Computed values

Calculations on ClF·HF (space group P21) with rev-vdW-DF2 yield a magnetic moment per atom of 0.00 μB per atom.
With r²SCAN+rVV10, we obtain for monoclinic CsAgMoS4 (space group P2) a magnetic moment per atom of 0.00 μB per atom.